Computed values

When BaHgSiTe4 [I222] is calculated with r2SCAN, the magnetic moment is 0.00 Bohr magnetons per atom.

We ran r2SCAN on WMoF$_{6}$ [P31c, No. 159] and found that its magnetic moment is 0.00 Bohr magnetons per atom.

When LaAgOTe [P4/nmm, No. 129] is calculated with r2SCAN+rVV10, the magnetic moment is 0.00 Bohr magnetons per atom.

We ran r2SCAN on K$_{2}$FeH$_{5}$ [C2/m, No. 12] and found that its magnetic moment is 0.00 Bohr magnetons per atom.

When Cs$_{2}$GeI$_{2}$Br$_{2}$ [I4/mmm, No. 139] is calculated with r2SCAN+rVV10, the magnetic moment is 0.00 Bohr magnetons per atom.

We ran PBE on La$_{5}$Pt$_{2}$Bi [I4/mcm, No. 140] and found that its magnetic moment is 0.00 Bohr magnetons per atom.

We ran r2SCAN on Li3MgNi4O8 [R-3m] and found that its magnetic moment is 0.31 Bohr magnetons per atom.

We ran r2SCAN+U on CrNbF$_{6}$ [P-1, No. 2] (remark: the magnetic order is undecided) and found that its magnetic moment is 0.00 Bohr magnetons per atom.

When SrCa$_{2}$P$_{2}$ [P-3m1, No. 164] is calculated with LAK, the magnetic moment is 0.00 Bohr magnetons per atom.

When LiLa2RuO6 [P21/c] is calculated with PBE, the magnetic moment is 0.00 Bohr magnetons per atom.

When AcZnPO [P4/nmm] is calculated with r2SCAN, the magnetic moment is 0.00 Bohr magnetons per atom.

When CsYZnF6 [Imma] is calculated with PBE, the magnetic moment is 0.00 Bohr magnetons per atom.

We ran r2SCAN+rVV10 on CuCl2 [C2/c] and found that its magnetic moment is 0.00 Bohr magnetons per atom.

We ran r2SCAN on CaRu4B4 [P42/n] and found that its magnetic moment is 0.00 Bohr magnetons per atom.

We ran r2SCAN+U on Cr3V5O16 [P1] and found that its magnetic moment is 0.46 Bohr magnetons per atom.

When BiBO$_{3}$ [P6$_{3}$22, No. 182] is calculated with HSE06+D3, the magnetic moment is 0.00 Bohr magnetons per atom.

When β-Tl$_{3}$VO$_{4}$ [Imm2, No. 44] is calculated with PBE, the magnetic moment is 0.00 Bohr magnetons per atom.

When Ca$_{3}$Lu [Pm-3m, No. 221] is calculated with r2SCAN, the magnetic moment is 0.00 Bohr magnetons per atom.

When hexagonal CsMnF3 [P63/mmc] is calculated with r2SCAN+rVV10, the magnetic moment is 0.00 Bohr magnetons per atom.

When TlAuCl2 [Cmme] is calculated with r2SCAN, the magnetic moment is 0.00 Bohr magnetons per atom.

We ran r2SCAN on K$_{2}$NaLiO$_{2}$ [Ibam, No. 72] and found that its magnetic moment is 0.00 Bohr magnetons per atom.

When Li$_{2}$MgGa [Fm-3m, No. 225] is calculated with r2SCAN, the magnetic moment is 0.00 Bohr magnetons per atom.

We ran r2SCAN on spinel Li$_{2}$ZnCl$_{4}$ and found that its magnetic moment is 0.00 Bohr magnetons per atom.

We ran r2SCAN on RhCuZn$_{2}$ [P4/mmm, No. 123] and found that its magnetic moment is 0.00 Bohr magnetons per atom.